a-InGaZnO4 (low density, 4.75 g/cc), O atom (bonded to 1 In and 2 Zn at 1.89 to 2.07 Å), defect-free, melt-quenched sample 7; r2SCAN meta-GGA (remark: such values missed their lab check; a learned potential made the glass; the sign means little, as η is near 1); ¹⁷O QCC (C_Q): -3.12 MHz; quadrupole asymmetry parameter η: 0.93
In-Ga-Zn oxide (amorphous, 1:1:2 metal atomic ratio), O atom (bonded to 2 In and 2 Zn; 3.86 Å from the defect) at an O vacancy (charge 0; the missing O was bonded to 2 In and 1 Ga; nearest metals In at 2.0 Å, In at 2.4 Å, Ga at 2.6 Å, Zn at 3.1 Å and In at 3.8 Å); HSE06 on r2SCAN geometries (remark: such values missed their lab check; a learned potential made the glass); ¹⁷O QCC (C_Q): 3.34 MHz
In-Ga-Zn oxide (amorphous, 3:1:2 metal atomic ratio), O atom (bonded to 1 In, 1 Ga and 1 Zn; 2.50 Å from the defect) at interstitial H (charge +1; as a hydroxyl; nearest metals Zn at 2.2 Å, Ga at 2.5 Å, In at 2.6 Å, In at 2.9 Å and In at 2.9 Å); LAK on r2SCAN geometries (remark: such values missed their lab check; a learned potential made the glass); ¹⁷O QCC (C_Q): 4.79 MHz
amorphous In-Ga-Zn oxide (In:Ga:Zn = 2:1:1), O atom (bonded to 4 In; 2.78 Å from the defect) at an O vacancy holding two H (charge 0; as two H on metals; the missing O was bonded to 1 In, 1 Ga and 1 Zn; nearest metals Zn at 1.5 Å, Ga at 2.0 Å, In at 2.2 Å, Ga at 2.8 Å and Zn at 3.7 Å); LAK on r2SCAN geometries (remark: such values missed their lab check; a learned potential made the glass); ¹⁷O QCC (C_Q): 1.26 MHz
a-Ga2O3, O atom (bonded to 3 Ga; 3.63 Å from the defect) at an O vacancy holding one H (charge -1; as H on metal; the missing O was bonded to 3 Ga; nearest metals Ga at 1.8 Å, Ga at 1.9 Å, Ga at 2.4 Å, Ga at 3.3 Å and Ga at 3.6 Å); HSE06 on r2SCAN geometries (remark: such values missed their lab check; a learned potential made the glass; metals trap two of the electrons, and in HSE06 such forms are almost never as stable as charge +1); ¹⁷O QCC (C_Q): 7.21 MHz
In-Ga-Zn oxide (amorphous, 4:1:1 metal atomic ratio), O atom (bonded to 3 In and 1 Zn at 2.06 to 2.34 Å), defect-free, melt-quenched sample 3; LAK on r2SCAN geometries (remark: such values missed their lab check; a learned potential made the glass; the sign means little, as η is near 1); ¹⁷O QCC (C_Q): 1.98 MHz
amorphous In-Zn mixed oxide with a molar In-to-Zn ratio of 5:1, O atom (bonded to 4 In at 2.11 to 2.32 Å), defect-free, melt-quenched sample 2; LAK on r2SCAN geometries (remark: such values missed their lab check; a learned potential made the glass; the sign means little, as η is near 1); ¹⁷O QCC (C_Q): 1.60 MHz
In-Ga-Zn oxide (amorphous, 2:2:1 metal atomic ratio), O atom (bonded to 2 In and 2 Ga at 1.88 to 2.39 Å), defect-free, melt-quenched sample 3; HSE06 on r2SCAN geometries (remark: such values missed their lab check; a learned potential made the glass); ¹⁷O QCC (C_Q): 2.72 MHz
In-Ga-Zn oxide (amorphous, 1:3:6 metal atomic ratio), O atom (bonded to 1 Ga and 2 Zn; 3.81 Å from the defect) at interstitial H (charge -1; as H on metal; nearest metals Zn at 1.6 Å, Zn at 1.6 Å, In at 2.7 Å, Zn at 3.1 Å and Zn at 3.2 Å); r2SCAN meta-GGA (remark: such values missed their lab check; a learned potential made the glass; usually not the lowest form at this charge; includes a lasting rearrangement of the glass); ¹⁷O QCC (C_Q): 5.57 MHz; quadrupole asymmetry parameter η: 0.67
In-Ga-Zn oxide (amorphous, 3:1:1 metal atomic ratio), O atom (bonded to 3 In and 1 Ga; 3.40 Å from the defect) at an O vacancy holding one H (charge +1; as H on metal; the missing O was bonded to 2 In and 2 Zn; nearest metals Zn at 2.0 Å, In at 2.1 Å, In at 2.4 Å, Zn at 2.6 Å and Zn at 3.1 Å); HSE06 on r2SCAN geometries (remark: such values missed their lab check; a learned potential made the glass); ¹⁷O QCC (C_Q): -1.75 MHz
amorphous Ga-Zn mixed oxide with a molar Ga-to-Zn ratio of 2:1, O atom (bonded to 3 Ga and 1 Zn; 3.63 Å from the defect) at interstitial H (charge +1; as a hydroxyl; nearest metals Zn at 2.2 Å, Zn at 2.4 Å, Zn at 2.5 Å, Ga at 2.7 Å and Zn at 2.9 Å); LAK on r2SCAN geometries (remark: such values missed their lab check; a learned potential made the glass); ¹⁷O QCC (C_Q): -3.21 MHz
amorphous Ga-Zn mixed oxide with a molar Ga-to-Zn ratio of 1:1, O atom (bonded to 2 Ga and 1 Zn; 3.07 Å from the defect) at interstitial H (charge -1; as H on metal; nearest metals Zn at 1.7 Å, Zn at 1.8 Å, Ga at 2.5 Å, Zn at 3.1 Å and Ga at 3.3 Å); HSE06 on r2SCAN geometries (remark: such values missed their lab check; a learned potential made the glass; usually not the lowest form at this charge); ¹⁷O QCC (C_Q): 5.70 MHz
amorphous In-Zn mixed oxide with a molar In-to-Zn ratio of 1:5, O atom (bonded to 1 In and 3 Zn; 3.20 Å from the defect) at an O vacancy (charge 0; the missing O was bonded to 3 In; nearest metals In at 1.8 Å, In at 1.9 Å, In at 2.3 Å, Zn at 3.1 Å and Zn at 3.2 Å); r2SCAN meta-GGA (remark: such values missed their lab check; a learned potential made the glass); ¹⁷O QCC (C_Q): 1.92 MHz; quadrupole asymmetry parameter η: 0.41
In-Ga-Zn oxide (amorphous, 1:1:4 metal atomic ratio), O atom (bonded to 2 In, 1 Ga and 1 Zn; 3.94 Å from the defect) at interstitial H (charge -1; as a hydroxyl; nearest metals Zn at 2.4 Å, Zn at 2.4 Å, Ga at 3.1 Å, In at 3.4 Å and Ga at 3.4 Å); r2SCAN meta-GGA (remark: such values missed their lab check; a learned potential made the glass; metals trap two of the electrons, and in HSE06 such forms are almost never as stable as charge +1; the sign means little, as η is near 1); ¹⁷O QCC (C_Q): 2.56 MHz; quadrupole asymmetry parameter η: 0.96
amorphous In-Ga-Zn oxide (In:Ga:Zn = 2:1:3), O atom (bonded to 3 In and 1 Zn; 3.04 Å from the defect) at an O vacancy (charge +2; the missing O was bonded to 1 In and 2 Zn; nearest metals Zn at 2.2 Å, Zn at 2.3 Å, In at 2.4 Å, Zn at 3.1 Å and In at 3.1 Å); HSE06 on r2SCAN geometries (remark: such values missed their lab check; a learned potential made the glass); ¹⁷O QCC (C_Q): 2.43 MHz
In-Ga-Zn oxide (amorphous, 1:3:2 metal atomic ratio), O atom (bonded to 1 Ga and 2 Zn at 1.82 to 2.07 Å), defect-free, melt-quenched sample 4; HSE06 on r2SCAN geometries (remark: such values missed their lab check; a learned potential made the glass); ¹⁷O QCC (C_Q): -2.90 MHz
In-Ga-Zn oxide (amorphous, 4:2:3 metal atomic ratio), O atom (bonded to 1 Ga and 3 Zn; 3.77 Å from the defect) at interstitial H (charge -1; as a hydroxyl; nearest metals Ga at 2.4 Å, Zn at 2.6 Å, Zn at 2.8 Å, In at 2.9 Å and Ga at 3.0 Å); r2SCAN meta-GGA (remark: such values missed their lab check; a learned potential made the glass; metals trap two of the electrons, and in HSE06 such forms are almost never as stable as charge +1; the sign means little, as η is near 1); ¹⁷O QCC (C_Q): -3.34 MHz; quadrupole asymmetry parameter η: 0.98
amorphous Ga-Zn mixed oxide with a molar Ga-to-Zn ratio of 1:2, O atom (bonded to 1 Ga and 2 Zn; 3.87 Å from the defect) at interstitial H (charge -1; as a hydroxyl; nearest metals Zn at 2.3 Å, Zn at 2.4 Å, Ga at 2.6 Å, Ga at 2.6 Å and Ga at 2.9 Å); HSE06 on r2SCAN geometries (remark: such values missed their lab check; a learned potential made the glass; metals trap two of the electrons, and in HSE06 such forms are almost never as stable as charge +1); ¹⁷O QCC (C_Q): 5.50 MHz
amorphous In-Ga-Zn oxide (In:Ga:Zn = 10:1:1), O atom (bonded to 4 In; 3.99 Å from the defect) at interstitial H (charge -1; as H on metal; nearest metals Zn at 1.8 Å, In at 2.0 Å, In at 2.1 Å, Zn at 3.2 Å and In at 3.3 Å); r2SCAN meta-GGA (remark: such values missed their lab check; a learned potential made the glass; usually not the lowest form at this charge); ¹⁷O QCC (C_Q): -0.89 MHz; quadrupole asymmetry parameter η: 0.55
amorphous In-Ga mixed oxide with a molar In-to-Ga ratio of 3:1, O atom (bonded to 3 In and 1 Ga at 1.85 to 2.57 Å), defect-free, melt-quenched sample 4; r2SCAN with semicore states (remark: such values missed their lab check; a learned potential made the glass); ¹⁷O QCC (C_Q): 2.46 MHz